When ordered LaSe₀.₈S₀.₂(110) in #139 (9.0 Å film) is calculated with DFT (LDA) (remark: doubtful), the density of states N(E) averaged over approximately EF ± 0.2 eV is 0.404 states/eV per atom.
When a (110) film of CaLa (about 10 Å thick ({100} on the underlying cubic axes), with Ba for the outermost Ca) is calculated with DFT (PBEsol), the density of states N(E) averaged over approximately EF ± 0.2 eV is 1.687 states/eV per atom.
When a film with its surfaces parallel to the (100) planes of CrP₂ (chromium diphosphide) (about 7 Å thick) is calculated with DFT (r2SCAN), the density of states N(E) averaged over approximately EF ± 0.2 eV is 0.479 states/eV per atom.
We ran DFT (LDA) on the (11-20) surface of PdAuNiSn2 in P3m1 (8.7 Å film) (remark: doubtful) and found that its density of states N(E) averaged over approximately EF ± 0.2 eV is 0.517 states/eV per atom.
When InZrSc₂ in #119 is calculated with DFT (r2SCAN), the density of states N(E) averaged over approximately EF ± 0.2 eV is 1.210 states/eV per atom and the Fermi-surface average of vF is 1.856 10⁵ m/s.
When the (100) surface of YZnRhGe2 in I-4m2 (6.0 Å film) is calculated with rMS-RPBEl (remark: doubtful), the density of states N(E) averaged over approximately EF ± 0.2 eV is 0.537 states/eV per atom.
We ran hybrid DFT (HSE06) on Pt₃RhNb(001) in #63 (7.7 Å film) and found that its density of states N(E) averaged over approximately EF ± 0.2 eV is 0.523 states/eV per atom.
When AlAu(001) in #129 (10.5 Å film) is calculated with r2SCAN+D4 (remark: doubtful), the density of states N(E) averaged over approximately EF ± 0.2 eV is 0.244 states/eV per atom.
We ran hybrid DFT (HSE06) on a (010) film of PdZn5 (about 12 Å thick, with Mg for the outermost Zn) (remark: doubtful) and found that its density of states N(E) averaged over approximately EF ± 0.2 eV is 0.242 states/eV per atom.
We ran DFT (PBEsol) on a (101) film of Sc2Sb (about 7 Å thick, with Lu for the outermost Sc) and found that its density of states N(E) averaged over approximately EF ± 0.2 eV is 1.655 states/eV per atom.
When a (001) film of Y3Cu2Zn4 (about 8 Å thick (on the ordered crystal's own axes)) is calculated with DFT (PBEsol), the density of states N(E) averaged over approximately EF ± 0.2 eV is 0.959 states/eV per atom.
When SnZr₂La(001) in #63 (4.4 Å film) is calculated with AM05, the density of states N(E) averaged over approximately EF ± 0.2 eV is 1.025 states/eV per atom.
We ran optB88-vdW on the (11-20) surface of HfCu2 in P6/mmm (12.7 Å film) and found that its density of states N(E) averaged over approximately EF ± 0.2 eV is 0.682 states/eV per atom.
We ran MS-PBEl on the (110) surface of Ag3Cu2 in P4mm (8.1 Å film) (remark: doubtful) and found that its density of states N(E) averaged over approximately EF ± 0.2 eV is 0.338 states/eV per atom.
When La₃Te₂S(101̄0) in #164 (11.2 Å film) is calculated with hybrid DFT (HSE06), the density of states N(E) averaged over approximately EF ± 0.2 eV is 0.637 states/eV per atom.
When Ga₅NiSc₆(010) in #65 (20.8 Å film) is calculated with r2SCAN+rVV10, the density of states N(E) averaged over approximately EF ± 0.2 eV is 0.623 states/eV per atom.